Computed values

- Pd₂In (space group Pnma, No. 62): HSE06 (remark: not checked against measurements) product ρλ of resistivity and mean free path (constant mean free path, along a) 22.0 ×10⁻¹⁶ Ω m², product ρλ of resistivity and mean free path (constant mean free path, along b) 11.3 ×10⁻¹⁶ Ω m², product ρλ of resistivity and mean free path (constant mean free path, along c) 10.3 ×10⁻¹⁶ Ω m², product ρλ of resistivity and mean free path (constant mean free path, averaged over directions) 13.0 ×10⁻¹⁶ Ω m²
- YCoSi2 (space group Cmcm): r²SCAN+SOC (remark: not checked against measurements) product ρλ of resistivity and mean free path (constant mean free path, along a) 11.2 ×10⁻¹⁶ Ω m², product ρλ of resistivity and mean free path (constant mean free path, along b) 33.3 ×10⁻¹⁶ Ω m², product ρλ of resistivity and mean free path (constant mean free path, along c) 8.68 ×10⁻¹⁶ Ω m², product ρλ of resistivity and mean free path (constant mean free path, averaged over directions) 12.8 ×10⁻¹⁶ Ω m²
- LiRh3 (space group Imm2): PBEsol (remark: not checked against measurements) product ρλ of resistivity and mean free path (constant mean free path, along a) 4.72 ×10⁻¹⁶ Ω m², product ρλ of resistivity and mean free path (constant mean free path, along b) 9.32 ×10⁻¹⁶ Ω m², product ρλ of resistivity and mean free path (constant mean free path, along c) 7.05 ×10⁻¹⁶ Ω m², product ρλ of resistivity and mean free path (constant mean free path, averaged over directions) 6.51 ×10⁻¹⁶ Ω m²
- CaAg₂ (space group Imma, No. 74): r2SCAN (remark: not checked against measurements) product ρλ of resistivity and mean free path (constant mean free path, along a) 12.1 ×10⁻¹⁶ Ω m², product ρλ of resistivity and mean free path (constant mean free path, along b) 19.3 ×10⁻¹⁶ Ω m², product ρλ of resistivity and mean free path (constant mean free path, along c) 15.8 ×10⁻¹⁶ Ω m², product ρλ of resistivity and mean free path (constant mean free path, averaged over directions) 15.2 ×10⁻¹⁶ Ω m²
- Pt₃Ge₂ (space group Cmcm, No. 63): RPBE (remark: not checked against measurements; the lattice has imaginary phonons at 295 K in one or more functionals) product ρλ of resistivity and mean free path (constant mean free path, along a) 9.56 ×10⁻¹⁶ Ω m², product ρλ of resistivity and mean free path (constant mean free path, along b) 18.5 ×10⁻¹⁶ Ω m², product ρλ of resistivity and mean free path (constant mean free path, along c) 16.3 ×10⁻¹⁶ Ω m², product ρλ of resistivity and mean free path (constant mean free path, averaged over directions) 13.6 ×10⁻¹⁶ Ω m²